PBEsol ΔSCF on r²SCAN+rVV10 geometries gives a surface O atom (bonded to H and Si, and to Al of the adsorbate; 0.1 Å below the adsorbate-free surface's top heavy atom) beside the adsorbed product of the step O-AlMe2* + N2O → O-AlMe(OMe)* + N2 (earlier: AlMe3 monomer binds at O-H and loses Me as CH4) on α-cristobalite SiO2(101) slab with single (Q3) silanols at a coverage of 4.9 nm⁻² (θ = 0.61 nm⁻²) (remark: its lab check passed, but had no case like this; the product may have lower forms) a BE(O 1s) relative to E_vac of the surface prior to adsorption (single-line experimental calibration) of 539.95 eV and an O 1s BE shift from the substrate signal of 2.01 eV.